Calculated properties

LaHf4Se8 [No. 166] was studied in r²SCAN+rVV10, where its elastic constant (C11) equals 125 GPa, its elastic constant (C12) equals 28.7 GPa, its elastic constant (C13) equals 31.8 GPa, its elastic constant (C33) equals 67.3 GPa, its elastic constant (C44) equals 31.5 GPa and its elastic constant (C14) equals -14.9 GPa.
Within r2SCAN meta-GGA, ScIr2Ga2 [No. 127] is found to have an elastic constant (C11) of 231 GPa, an elastic constant (C12) of 221 GPa, an elastic constant (C13) of 105 GPa, an elastic constant (C33) of 395 GPa, an elastic constant (C44) of 72.5 GPa and an elastic constant (C66) of 39.9 GPa.
Ba3CuAg [C2/m] was studied in r²SCAN+rVV10, where its elastic constant (C44) equals 8.1 GPa, its elastic constant (C55) equals 8.3 GPa, its elastic constant (C66) equals 6.7 GPa, its elastic constant (C15) equals 3.5 GPa, its elastic constant (C25) equals -0.2 GPa and its elastic constant (C35) equals 4.9 GPa.
Mg6PdGa2 [No. 189] was studied in r2SCAN meta-GGA, where its elastic constant (C11) equals 111 GPa, its elastic constant (C12) equals 32.3 GPa, its elastic constant (C13) equals 41.7 GPa, its elastic constant (C33) equals 60.9 GPa and its elastic constant (C44) equals 30.4 GPa.
LaGaTe2 [No. 11] was studied in r²SCAN+rVV10, where its elastic constant (C44) equals 48.9 GPa, its elastic constant (C55) equals 31.2 GPa, its elastic constant (C66) equals 32.4 GPa, its elastic constant (C15) equals 3.1 GPa, its elastic constant (C25) equals -4.6 GPa and its elastic constant (C35) equals 1.6 GPa.
La2Ru2In3 [No. 2] was studied in r2SCAN meta-GGA, where its elastic constant (C11) equals 128 GPa, its elastic constant (C12) equals 66.5 GPa, its elastic constant (C13) equals 73.3 GPa, its elastic constant (C22) equals 139 GPa, its elastic constant (C23) equals 47.8 GPa and its elastic constant (C33) equals 106 GPa.
Within r²SCAN+rVV10, La2YAs2 [No. 127] is found to have an elastic constant (C11) of 113 GPa, an elastic constant (C12) of 56.3 GPa, an elastic constant (C13) of 42.2 GPa, an elastic constant (C33) of 120 GPa, an elastic constant (C44) of 45.1 GPa and an elastic constant (C66) of 38.6 GPa.
Mg6Pd2Zn [No. 164] was studied in r2SCAN meta-GGA, where its elastic constant (C11) equals 123 GPa, its elastic constant (C12) equals 49.8 GPa, its elastic constant (C13) equals 31.7 GPa, its elastic constant (C33) equals 117 GPa, its elastic constant (C44) equals 26.4 GPa and its elastic constant (C14) equals -14.8 GPa.